Calculated properties

Q: What does ωB97M-V//ωB97X-D3(BJ) give for the gas-phase oxidative addition Ru(dmbd)(CO)2 + H2 → RuH2(dmbd)(CO)2 (dmbd: 2,3-dimethylbutadiene)?
A: The Eckart tunnelling correction κ for the highest-energy TS at 100 °C is 1, the Eckart tunnelling correction κ for the highest-energy TS at 200 °C is 1, the Eckart tunnelling correction κ for the highest-energy TS at 300 °C is 1 and the Eckart tunnelling correction κ for the highest-energy TS at 400 °C is 1.

Q: What does ωB97M-V//ωB97X-D3(BJ) give for the ligand redistribution SiH2I2(g) + Zn(C2H5)2(g) → SiHI2CH2CH3(g) + ZnH(C2H5)(g)?
A: The Eckart tunnelling correction κ for the highest-energy TS at 100 °C is 1, the Eckart tunnelling correction κ for the highest-energy TS at 200 °C is 1, the Eckart tunnelling correction κ for the highest-energy TS at 300 °C is 1 and the Eckart tunnelling correction κ for the highest-energy TS at 400 °C is 1.

Task: estimate the ωB97M-V//ωB97X-D3(BJ) result for the insertion reaction TiCl4 + SiCl2 → Ti(SiCl3)Cl3 in the gas phase.
Answer: Eckart tunnelling correction κ for the highest-energy TS at 100 °C 1, Eckart tunnelling correction κ for the highest-energy TS at 200 °C 1, Eckart tunnelling correction κ for the highest-energy TS at 300 °C 1 and Eckart tunnelling correction κ for the highest-energy TS at 400 °C 1

Task: estimate the ωB97M-V//ωB97X-D3(BJ) result for the gas-phase ligand exchange Al(CH3)3 + Si2H6 → AlH(CH3)2 + CH3SiH2SiH3.
Answer: Eckart tunnelling correction κ for the highest-energy TS at 100 °C 1.1, Eckart tunnelling correction κ for the highest-energy TS at 200 °C 1, Eckart tunnelling correction κ for the highest-energy TS at 300 °C 1 and Eckart tunnelling correction κ for the highest-energy TS at 400 °C 1

Task: estimate the ωB97M-V//ωB97X-D3(BJ) result for the reaction of Sn(CH3)4 with SiH4 to form Sn(SiH3)(CH3)3 and CH4 in the gas phase.
Answer: Eckart tunnelling correction κ for the highest-energy TS at 100 °C 6, Eckart tunnelling correction κ for the highest-energy TS at 200 °C 2.6, Eckart tunnelling correction κ for the highest-energy TS at 300 °C 1.8 and Eckart tunnelling correction κ for the highest-energy TS at 400 °C 1.5

Q: What does ωB97M-V//ωB97X-D3(BJ) give for the gas-phase proton-transfer reaction Zn(C2H5)2 + CH3OH → Zn(C2H5)(CH3O) + C2H6?
A: The Eckart tunnelling correction κ for the highest-energy TS at 100 °C is 4.1, the Eckart tunnelling correction κ for the highest-energy TS at 200 °C is 2.3, the Eckart tunnelling correction κ for the highest-energy TS at 300 °C is 1.7 and the Eckart tunnelling correction κ for the highest-energy TS at 400 °C is 1.5.

Task: estimate the ωB97M-V//ωB97X-D3(BJ) result for the gas-phase reaction Hf(N(CH3)2)3Cp + Si(NH2)4 → Hf(NHSi(NH2)3)(N(CH3)2)2Cp + HN(CH3)2 (second reactant: a molecular model of an amino group; surface modeled: silicon nitride) (remark: another of the model's groups binds in the highest saddle, which may lie too low).
Answer: Eckart tunnelling correction κ for the highest-energy TS at 100 °C 1.1, Eckart tunnelling correction κ for the highest-energy TS at 200 °C 1, Eckart tunnelling correction κ for the highest-energy TS at 300 °C 1 and Eckart tunnelling correction κ for the highest-energy TS at 400 °C 1

Q: What does ωB97M-V//ωB97X-D3(BJ) give for the gas-phase ligand exchange TaF5 + Al(CH3)3 → Ta(CH3)F4 + Al(CH3)2F?
A: The Eckart tunnelling correction κ for the highest-energy TS at 100 °C is 1, the Eckart tunnelling correction κ for the highest-energy TS at 200 °C is 1, the Eckart tunnelling correction κ for the highest-energy TS at 300 °C is 1 and the Eckart tunnelling correction κ for the highest-energy TS at 400 °C is 1.

Task: estimate the ωB97M-V//ωB97X-D3(BJ) result for the gas-phase abstraction Ru(dmpd)2 + OH → Ru(CH3C(CH2)CHC(CH2)CH2)(dmpd) + H2O (dmpd: 2,4-dimethylpentadienyl).
Answer: Eckart tunnelling correction κ for the highest-energy TS at 100 °C 1, Eckart tunnelling correction κ for the highest-energy TS at 200 °C 1, Eckart tunnelling correction κ for the highest-energy TS at 300 °C 1 and Eckart tunnelling correction κ for the highest-energy TS at 400 °C 1

Task: estimate the ωB97M-V//ωB97X-D3(BJ) result for the gas-phase reaction Hf(CH3O)(MeCp)2(CH3) + Si(NH2)4 → Hf(MeCp)2(CH3)(NH2) + Si(NH2)3(OCH3) (second reactant: a molecular model of an amino group; surface modeled: silicon nitride).
Answer: Eckart tunnelling correction κ for the highest-energy TS at 100 °C 1, Eckart tunnelling correction κ for the highest-energy TS at 200 °C 1, Eckart tunnelling correction κ for the highest-energy TS at 300 °C 1 and Eckart tunnelling correction κ for the highest-energy TS at 400 °C 1

Q: What does ωB97M-V//ωB97X-D3(BJ) give for the gas-phase proton-transfer reaction IrF6 + HI → IrF5I + HF?
A: The Eckart tunnelling correction κ for the highest-energy TS at 100 °C is 1, the Eckart tunnelling correction κ for the highest-energy TS at 200 °C is 1, the Eckart tunnelling correction κ for the highest-energy TS at 300 °C is 1 and the Eckart tunnelling correction κ for the highest-energy TS at 400 °C is 1.

Q: What does ωB97M-V//ωB97X-D3(BJ) give for the gas-phase proton-transfer reaction WCl6 + HI → WCl5I + HCl?
A: The Eckart tunnelling correction κ for the highest-energy TS at 100 °C is 1.4, the Eckart tunnelling correction κ for the highest-energy TS at 200 °C is 1.2, the Eckart tunnelling correction κ for the highest-energy TS at 300 °C is 1.2 and the Eckart tunnelling correction κ for the highest-energy TS at 400 °C is 1.1.